α-cristobalite SiO2(101) with 4.9 single silanols per nm², O atom (in C6H20HfN3O3Zr; bonded to H, Zr and Hf) of the adsorbed product of the step Zr-O-H* + Hf(NMe2)4 → Zr-O-Hf(NMe2)3* + HNMe2 (earlier: ZrCl4 binds at O-H and loses Cl as HCl, then H2O replaces the grafted group's Cl with OH, releasing HCl (three times)), coverage 0.61 per nm² | r²SCAN on r²SCAN+rVV10 geometries (remark: the product may have lower forms) | Bader charge of O (ground state) -1.34 e | Bader charge of O (with the core hole, counting its charge) -0.86 e | adsorbate's gain of Bader electrons with the core hole (which overstates the charge transfer) 0.14
monoclinic HfO2 in P21/c, Ag on Hf's site, charge -3 | r2SCAN meta-GGA | Bader charge of O (one atom 2.3 Å from the defect's centre, the lower in value of 2 sorts there) -1.30 e | Bader charge of O (mean over 2 atoms 2.3 Å from the defect's centre, the higher in value of 2 sorts there) -1.23 e | Bader charge of O (one atom 2.4 Å from the defect's centre) -1.30 e | Bader charge of O (mean over 2 atoms 2.5 Å from the defect's centre, the lower in value of 2 sorts there) -1.32 e | Bader charge of O (one atom 2.5 Å from the defect's centre, the higher in value of 2 sorts there) -1.25 e | Bader charge of Hf (mean over 2 atoms 3.3 Å from the defect's centre) 2.63 e